First-principles data

Within r²SCAN+rVV10, hexagonal LiO(0001) with a hexagonal NbSe2(0001) overlayer is found to have a minimum distance across the interface d_min of 2.74 Å and a dipole potential step across the interface of 2.85 eV.

Within r²SCAN+rVV10, hexagonal SrCuAs(10-12) with an orthorhombic BiTi8O7(010) overlayer is found to have a minimum distance across the interface d_min of 2.65 Å and a dipole potential step across the interface of 0.03 eV.